Ta5W2 (#139) was studied in PET-OMAD-S (machine-learned potential), where its E_f equals 0.0 eV/atom. ordered Mg0.25Cd0.25Zn0.5Te0.25Se0.75 (#6) was studied in PBEsol, where its calculated E_g^dir equals 0.325 eV. Within r2SCAN+rVV10, Mn2Ti3AlS8 (R-3m) is found to have a magnetic moment of 0.5 μB per atom. Within r2SCAN, ZnAl2O4 (Cmcm) is found to have a harmonic average of the effective mass of holes over crystal directions of 1.454 m_0. SnPtS4 (P3m1) (-1% biaxial strain in the (0001) plane) was studied in PET-OMAD-S+D3(BJ) (machine-learned potential) (remark: doubtful: it relaxed to a cell whose proportions differ from the given one's by over 8%), where its E_strained − E_unstrained equals 2.183 meV atom⁻¹ and its average of the two in-plane principal stresses (tension taken as positive) equals -1.849 GPa. ZrIr7 (#225) was studied in PBEsol, where its calculated band gap equals 0.0 eV. Within PBEsol, Co7Ir (P4/mmm) is found to have a calculated band gap of 0.0 eV. Within SOGGA11, ordered Cd0.6Hg0.4S0.6Te0.4 (#119) (+1.2% uniaxial strain parallel to [001]) is found to have an E_strained − E_unstrained of 0.282 meV atom⁻¹ and a uniaxial stress (tension positive) of 0.336 GPa. CdIn2SiO6 (#146) (R3 atomic arrangement with 62% mixed pairs) was studied in r2SCAN (remark: doubtful), where its harmonic average of the effective mass of holes over crystal directions equals 2.640 m_0. CaRh2S6 (#162) was studied in PBEsol, where its E_f equals -0.6 eV/atom. CdGa4P4Se (#160) was studied in r2SCAN, where its harmonic average of the effective mass of holes over crystal directions equals 0.260 m_0. Within PBEsol, GaIn2AlN4 (P4/mmm) (on the lattice of ScIn2AlN4) is found to have a DOS within ~0.2 eV of E_F of 0.132 states/eV per atom. TiBi (#194) (starting from the P63/mmc structure) was studied in LAK, where its DOS within ~0.2 eV of E_F equals 0.886 states/eV per atom. Within PET-OMat-S (machine-learned potential), Rh2Ga2Sn (P-3m1) is found to have a G_H of 26.90 GPa, a VRH Young's modulus of 75.03 GPa, an elastic stiffness c11 of 167.5 GPa, an elastic stiffness c12 of 82.28 GPa, an elastic stiffness c13 of 89.84 GPa and an elastic stiffness c33 of 220.5 GPa. Within PBEsol, FeGa5 (#140) is found to have a DOS within ~0.4 eV of E_F of 0.587 states/eV per atom, an electron spin polarization in an energy window around E_F of -25.98 %, a G_H of 26.97 GPa, a VRH Young's modulus of 73.63 GPa, an elastic stiffness c11 of 136.0 GPa and an elastic stiffness c12 of 48.92 GPa. C24H20Si (#114) was studied in HSE06+D3, where its calculated band gap equals 5.1 eV.